Calculated properties

amorphous mixed oxide of indium, gallium and zinc in the atomic proportions 2:1:1, 12 O atoms (those within 4 Å of the defect) at an O vacancy holding one H (charge +1; as H on metal; the missing O was bonded to 2 In, 1 Ga and 1 Zn; nearest metals In at 2.1 Å, Zn at 2.2 Å, In at 2.2 Å, Ga at 2.5 Å and Zn at 3.0 Å) by DFT-r2SCAN (remark: not checked against measurements; a learned potential made the glass; without the cell's charged background, about 0.2 eV higher per unit of positive charge) -> average initial-state O 1s core-level binding energy shift relative to the same atoms in the defect-free structure 0.12 eV
a-InGaZnO<sub>4</sub> cooled at a rate of 3 × 10¹² K/s, 13 non-hydroxyl O atoms (those within 4 Å of the defect) at interstitial H (charge +1; as a hydroxyl; nearest metals Zn at 2.5 Å, In at 2.6 Å, Ga at 2.9 Å, Zn at 2.9 Å and Zn at 3.1 Å) by DFT-r2SCAN (remark: not checked against measurements; a learned potential made the glass; includes a lasting rearrangement of the glass; without the cell's charged background, about 0.2 eV higher per unit of positive charge) -> average initial-state O 1s core-level binding energy shift relative to the same atoms in the defect-free structure -0.01 eV
amorphous In-Zn oxide (In:Zn = 1:3), 11 O atoms (those within 4 Å of the defect) at an O vacancy (charge +2; the missing O was bonded to 4 In; nearest metals In at 2.2 Å, In at 2.5 Å, In at 2.6 Å, In at 2.6 Å and Zn at 2.9 Å) by DFT-r2SCAN (remark: not checked against measurements; a learned potential made the glass; without the cell's charged background, about 0.2 eV higher per unit of positive charge) -> average initial-state O 1s core-level binding energy shift relative to the same atoms in the defect-free structure 0.31 eV
amorphous oxide of In and Zn in the atomic ratio 2:1, 10 O atoms (those within 4 Å of the defect) at interstitial H (charge -1; as H on metal; nearest metals In at 1.9 Å, In at 2.1 Å, In at 3.6 Å, In at 3.7 Å and In at 3.8 Å) by DFT-r2SCAN (remark: not checked against measurements; a learned potential made the glass; usually not the lowest form at this charge; without the cell's charged background, about 0.2 eV higher per unit of positive charge) -> average initial-state O 1s core-level binding energy shift relative to the same atoms in the defect-free structure -0.07 eV
amorphous Y2O3 on amorphous SiO2, model's 3 O atoms bonded to five Y in the amorphous Y2O3 in a stack by PBEsol on HSE06 geometries (remark: atoms' shifts narrowly missed their lab check; one small model of the interface) -> ⟨ΔE<sub>B</sub>⟩ of O 1s (initial state, zero at the mean line inside the amorphous Y<sub>2</sub>O<sub>3</sub>) 0.17 eV, minimum initial-state ΔBE(O 1s) vs. mean line in the a-Y<sub>2</sub>O<sub>3</sub> interior 0.03 eV, max. initial-state O 1s BE shift (vs. mean BE inside the a-Y<sub>2</sub>O<sub>3</sub>) 0.31 eV
amorphous oxide of Ga and Zn in the atomic ratio 1:5, 16 non-hydroxyl O atoms (those within 4 Å of the defect) at an O vacancy holding two H (charge +2; as one H on metal and a hydroxyl; the missing O was bonded to 2 Ga and 1 Zn; nearest metals Ga at 1.4 Å, Zn at 1.9 Å, Ga at 2.3 Å, Zn at 3.6 Å and Zn at 3.6 Å) by DFT-r2SCAN (remark: not checked against measurements; a learned potential made the glass; includes a lasting rearrangement of the glass; without the cell's charged background, about 0.2 eV higher per unit of positive charge) -> average initial-state O 1s core-level binding energy shift relative to the same atoms in the defect-free structure -0.02 eV
amorphous mixed oxide of indium, gallium and zinc in the atomic proportions 2:3:1, 19 non-hydroxyl O atoms (those within 4 Å of the defect) at an O vacancy holding two H (charge +2; as one H on metal and a hydroxyl; the missing O was bonded to 2 In, 1 Ga and 1 Zn; nearest metals Ga at 1.8 Å, In at 2.2 Å, Zn at 2.5 Å, In at 2.5 Å and In at 3.6 Å) by DFT-r2SCAN (remark: not checked against measurements; a learned potential made the glass; without the cell's charged background, about 0.2 eV higher per unit of positive charge) -> average initial-state O 1s core-level binding energy shift relative to the same atoms in the defect-free structure 0.22 eV
HfO<sub>2</sub>-covered Ge(001), model's 6 O atoms bonded to two Hf and one Ge in the amorphous HfO2 in a stack by PBEsol on HSE06 geometries (remark: atoms' shifts narrowly missed their lab check; one small model of the interface) -> ⟨ΔE<sub>B</sub>⟩ of O 1s (initial state, zero at the mean line inside the amorphous HfO<sub>2</sub>) 0.74 eV, minimum initial-state ΔBE(O 1s) vs. mean line in the a-HfO<sub>2</sub> interior 0.30 eV, max. initial-state O 1s BE shift (vs. mean BE inside the a-HfO<sub>2</sub>) 1.11 eV
amorphous In-Ga oxide (In:Ga = 3:1), 12 O atoms (those within 4 Å of the defect) at interstitial H (charge -1; as H on metal; nearest metals In at 1.8 Å, In at 1.9 Å, Ga at 3.1 Å, In at 3.2 Å and In at 3.4 Å) by DFT-r2SCAN (remark: not checked against measurements; a learned potential made the glass; usually not the lowest form at this charge; includes a lasting rearrangement of the glass; without the cell's charged background, about 0.2 eV higher per unit of positive charge) -> average initial-state O 1s core-level binding energy shift relative to the same atoms in the defect-free structure -0.14 eV
amorphous oxide of In and Ga in the atomic ratio 1:1, 11 non-hydroxyl O atoms (those within 4 Å of the defect) at interstitial H (charge -1; as a hydroxyl; nearest metals Ga at 2.5 Å, In at 2.7 Å, Ga at 2.8 Å, In at 3.1 Å and Ga at 3.3 Å) by DFT-r2SCAN (remark: not checked against measurements; a learned potential made the glass; it may ionize in a larger cell; metals trap two of the electrons, and in HSE06 such forms are almost never as stable as charge +1; includes a lasting rearrangement of the glass; without the cell's charged background, about 0.2 eV higher per unit of positive charge) -> average initial-state O 1s core-level binding energy shift relative to the same atoms in the defect-free structure -0.13 eV
Hf<sub>0.5</sub>Zr<sub>0.5</sub>O<sub>2</sub>/SiO<sub>2</sub>/Si(001), model's 3 O atoms bonded to one Hf, one Si and one Zr in the amorphous SiO2 on the channel's upper face in a stack by PBEsol on HSE06 geometries (remark: atoms' shifts narrowly missed their lab check; one small model of the interface) -> mean ΔE<sub>B</sub>(O 1s) (initial state, relative to mean E<sub>B</sub> inside amorphous SiO<sub>2</sub> on the channel top surface) 0.06 eV, min. ΔE<sub>B</sub>(O 1s) (initial state, relative to mean E<sub>B</sub> inside amorphous SiO<sub>2</sub> on the channel top surface) -0.09 eV, highest O 1s binding energy shift neglecting final-state effects, measured from the average line inside the amorphous SiO<sub>2</sub> atop the channel 0.28 eV
amorphous mixed oxide of indium, gallium and zinc in the atomic proportions 1:1:2, 12 O atoms (those within 4 Å of the defect) at an O vacancy holding one H (charge +1; as H on metal; the missing O was bonded to 1 In, 1 Ga and 1 Zn; nearest metals Ga at 1.6 Å, In at 2.1 Å, Zn at 2.4 Å, Zn at 3.2 Å and Zn at 3.3 Å) by DFT-r2SCAN (remark: not checked against measurements; a learned potential made the glass; without the cell's charged background, about 0.2 eV higher per unit of positive charge) -> average initial-state O 1s core-level binding energy shift relative to the same atoms in the defect-free structure 0.21 eV
amorphous oxide of Ga and Zn in the atomic ratio 1:1, 12 O atoms (those within 4 Å of the defect) at an O vacancy (charge +2; the missing O was bonded to 1 Ga and 3 Zn; nearest metals Ga at 2.5 Å, Zn at 2.6 Å, Zn at 2.7 Å, Zn at 2.8 Å and Ga at 3.6 Å) by DFT-r2SCAN (remark: not checked against measurements; a learned potential made the glass; includes a lasting rearrangement of the glass; without the cell's charged background, about 0.2 eV higher per unit of positive charge) -> average initial-state O 1s core-level binding energy shift relative to the same atoms in the defect-free structure 0.29 eV
amorphous oxide of Ga and Zn in the atomic ratio 1:2, 15 O atoms (those within 4 Å of the defect) at an O vacancy holding two H (charge 0; as two H on metals; the missing O was bonded to 1 Ga and 3 Zn; nearest metals Zn at 1.6 Å, Ga at 1.9 Å, Zn at 1.9 Å, Zn at 3.0 Å and Zn at 3.2 Å) by DFT-r2SCAN (remark: not checked against measurements; a learned potential made the glass) -> average initial-state O 1s core-level binding energy shift relative to the same atoms in the defect-free structure -0.09 eV
amorphous In-Ga-Zn oxide (In:Ga:Zn = 5:1:3), 96 O atoms, defect-free, quenched sample 2 by DFT-r2SCAN (remark: not checked against measurements; a learned potential made the glass) -> average initial-state O 1s binding energy shift of the 3 atoms bonded to 1 Ga and 2 Zn, relative to the average over all O atoms 0.07 eV, average initial-state O 1s binding energy shift of the 6 atoms bonded to 2 In and 1 Ga, relative to the average over all O atoms -0.08 eV, average initial-state O 1s XPS chemical shift from the overall mean binding energy for the 3 atoms coordinated to 2 In, 1 Ga and 1 Zn 0.55 eV, average initial-state O 1s binding energy shift of the 14 atoms bonded to 2 In and 2 Zn, relative to the average over all O atoms 0.04 eV, mean O 1s core-level binding-energy shift in the initial-state approximation for the 11 sites bonded to 3 In, with respect to the mean of all O sites -0.39 eV, average initial-state O 1s binding energy shift of the 3 atoms bonded to 3 In and 1 Ga, relative to the average over all O atoms 0.30 eV
amorphous mixed oxide of indium, gallium and zinc in the atomic proportions 1:3:2, 13 non-hydroxyl O atoms (those within 4 Å of the defect) at interstitial H (charge +1; as a hydroxyl; nearest metals Ga at 2.4 Å, Zn at 2.5 Å, Zn at 2.8 Å, Zn at 2.9 Å and Zn at 2.9 Å) by DFT-r2SCAN (remark: not checked against measurements; a learned potential made the glass; without the cell's charged background, about 0.2 eV higher per unit of positive charge) -> average initial-state O 1s core-level binding energy shift relative to the same atoms in the defect-free structure 0.08 eV
amorphous mixed oxide of indium, gallium and zinc in the atomic proportions 3:1:2, 96 O atoms, defect-free, quenched sample 1 by DFT-r2SCAN (remark: not checked against measurements; a learned potential made the glass) -> average initial-state O 1s binding energy shift of the 3 atoms bonded to 1 In and 2 Zn, relative to the average over all O atoms -0.38 eV, average initial-state O 1s binding energy shift of the 3 atoms bonded to 1 In and 3 Zn, relative to the average over all O atoms -0.32 eV
amorphous In-Ga-Zn oxide (In:Ga:Zn = 1:1:4), 11 non-hydroxyl O atoms (those within 4 Å of the defect) at interstitial H (charge -1; as a hydroxyl; nearest metals Zn at 2.5 Å, Zn at 2.5 Å, Zn at 2.5 Å, Zn at 2.6 Å and Zn at 3.1 Å) by DFT-r2SCAN (remark: not checked against measurements; a learned potential made the glass; metals trap two of the electrons, and in HSE06 such forms are almost never as stable as charge +1; without the cell's charged background, about 0.2 eV higher per unit of positive charge) -> average initial-state O 1s core-level binding energy shift relative to the same atoms in the defect-free structure -0.06 eV
amorphous In-Ga-Zn oxide (In:Ga:Zn = 3:2:1), 10 O atoms (those within 4 Å of the defect) at interstitial H (charge -1; as H on metal; nearest metals In at 1.9 Å, In at 2.0 Å, Ga at 2.8 Å, Ga at 3.0 Å and In at 3.5 Å) by DFT-r2SCAN (remark: not checked against measurements; a learned potential made the glass; the structure isn't a minimum in HSE06; usually not the lowest form at this charge; without the cell's charged background, about 0.2 eV higher per unit of positive charge) -> average initial-state O 1s core-level binding energy shift relative to the same atoms in the defect-free structure -0.03 eV
orthorhombic Hf<sub>0.5</sub>Zr<sub>0.5</sub>O<sub>2</sub> sandwiched between W(001) electrodes, model's 23 O atoms bonded to two Zr and one Hf in the orthorhombic Hf0.5Zr0.5O2 in a stack by PBEsol on r²SCAN geometries (remark: atoms' shifts narrowly missed their lab check; one small model of the interface; the shift's zero is unsure by a few tenths of an eV) -> mean initial-state O 1s binding-energy shift (relative to the mean line 3 to 5.5 Å from the metal in the orthorhombic Hf0.5Zr0.5O2) -0.25 eV, lowest initial-state O 1s binding-energy shift (relative to the mean line 3 to 5.5 Å from the metal in the orthorhombic Hf0.5Zr0.5O2) -0.44 eV, highest initial-state O 1s binding-energy shift (relative to the mean line 3 to 5.5 Å from the metal in the orthorhombic Hf0.5Zr0.5O2) 0.14 eV
Al<sub>2</sub>O<sub>3</sub> on InGa<sub>3</sub>Zn<sub>2</sub>O<sub>8</sub> (both amorphous), model's 3 O atoms bonded to two In and one Ga in the amorphous InGa3Zn2O8 in a stack by PBEsol on HSE06 geometries (remark: atoms' shifts narrowly missed their lab check; one small model of the interface) -> ⟨ΔE<sub>B</sub>⟩ of O 1s (initial state, zero at the mean line inside the amorphous InGa<sub>3</sub>Zn<sub>2</sub>O<sub>8</sub>) 0.00 eV, minimum initial-state ΔBE(O 1s) vs. mean line in the a-InGa<sub>3</sub>Zn<sub>2</sub>O<sub>8</sub> interior -0.10 eV, max. initial-state O 1s BE shift (vs. mean BE inside the a-InGa<sub>3</sub>Zn<sub>2</sub>O<sub>8</sub>) 0.19 eV
amorphous oxide of In and Zn in the atomic ratio 1:2, 11 non-hydroxyl O atoms (those within 4 Å of the defect) at interstitial H (charge -1; as a hydroxyl; nearest metals Zn at 2.5 Å, Zn at 2.5 Å, Zn at 2.7 Å, In at 2.9 Å and Zn at 3.1 Å) by DFT-r2SCAN (remark: not checked against measurements; a learned potential made the glass; it may ionize in a larger cell; metals trap two of the electrons, and in HSE06 such forms are almost never as stable as charge +1; includes a lasting rearrangement of the glass; without the cell's charged background, about 0.2 eV higher per unit of positive charge) -> average initial-state O 1s core-level binding energy shift relative to the same atoms in the defect-free structure -0.14 eV